Computed values

## H loss from adsorbed NH3 to give NH2* and H* on Ir(211) after preadsorption of 1.6 C5H5 per nm², in-plane cell area 1.82 nm²
harmonic transition-state theory on RPBE//rev-vdW-DF2 results
remark: any barrier to entering the layer is left out
common logarithm of the reaction probability per surface collision from the gas phase at 300 °C, layer blocking not included: -5.0

## RuOF4* → RuOF3* + F* on Ru(0001) already carrying 13.8 × 10¹⁴ Al adatoms/cm², in-plane cell area 1.02 nm²
harmonic transition-state theory on optB88-vdW//rev-vdW-DF2 results
remark: the same calculation in rev-vdW-DF2 missed its lab check on clean surfaces' barriers; may be too fast, as any rise to the separated fragments isn't counted; further bonds break past the saddle
base-10 logarithm of the reactive sticking coefficient at 300 °C: 0.0

## CH3OH* → CH2OH* + H* on Mo(110) precovered with 3.6 PF3/nm², in-plane cell area 1.12 nm²
harmonic transition-state theory on r²SCAN+rVV10//rev-vdW-DF2 results
remark: the same calculation in rev-vdW-DF2 missed its lab check on clean surfaces' barriers; any barrier to entering the layer is left out
common logarithm of the reaction probability per surface collision from the gas phase at 300 °C, layer blocking not included: -0.2

## the reaction (CH3)2NNH2* → CH3N(CH2)NH2* + H* on Rh(111) precovered with 1.9 (EtCp) per nm², 1.57 nm² cell
harmonic transition-state theory on optB88-vdW//rev-vdW-DF2 results
remark: the same calculation in rev-vdW-DF2 missed its lab check on clean surfaces' barriers; any barrier to entering the layer is left out; may be too fast, as any rise to the separated fragments isn't counted
common logarithm of the reaction probability per surface collision from the gas phase at 300 °C, layer blocking not included: -0.6